Simulation summary

PbSiC (space group Imm2) was studied in PET-OMat-S (machine-learned potential), where its incompressibility equals 80 GPa.
Within PET-MAD-S 1.6 (machine-learned potential), ordered KBa$_{0.5}$Sr$_{0.5}$I$_3$ (space group R3, no. 146) is found to have an incompressibility of 13 GPa.